{"compound": "Ba3CaRu2Se9", "space_group": "P-3m1", "method": "r2SCAN", "density of states N(E) averaged over approximately E_F ± 0.4 eV [states/eV per atom]": 0.813}
{"compound": "GaTeS", "space_group": "P21/c", "method": "PBEsol", "remark": "doubtful", "density of states N(E) averaged over approximately E_F ± 0.4 eV [states/eV per atom]": 0.175}
{"compound": "Zr₃Ni₄Ge₂Si₂", "space_group": "Immm, orthorhombic", "method": "HSE06", "density of states N(E) averaged over approximately E_F ± 0.4 eV [states/eV per atom]": 0.270}
{"compound": "V₁₁Ir", "space_group": "Immm, orthorhombic", "method": "LDA", "density of states N(E) averaged over approximately E_F ± 0.4 eV [states/eV per atom]": 1.253}
{"compound": "VNiSi", "space_group": "Pnma", "system": "+1.2% uniaxial strain along [001]", "method": "PBEsol", "density of states N(E) averaged over approximately E_F ± 0.4 eV [states/eV per atom]": 0.788, "strain energy E_s [meV atom⁻¹]": 1.071, "uniaxial stress (tension positive) [GPa]": 2.539}
{"compound": "Ca₃Zn₂Ga", "space_group": "P-3m1, trigonal", "system": "under biaxial strain of +0.5% in the (10-10) plane", "method": "PBEsol", "density of states N(E) averaged over approximately E_F ± 0.4 eV [states/eV per atom]": 0.570, "strain energy E_s [meV atom⁻¹]": 0.159, "average in-plane stress (tensile positive) [GPa]": 0.399}
{"compound": "Au8Zn2Ga", "space_group": "C2/m", "method": "LDA", "density of states N(E) averaged over approximately E_F ± 0.4 eV [states/eV per atom]": 0.282}
{"compound": "Hf₂Zr₂C₂SeS", "space_group": "P3m1, trigonal", "system": "ordered P3m1 structure with 37% unlike-atom pairs", "method": "HSE06", "density of states N(E) averaged over approximately E_F ± 0.4 eV [states/eV per atom]": 0.167}